DFT results

* AlGa2NAs2 (Imm2): HSE06 calculated band gap 0.32 eV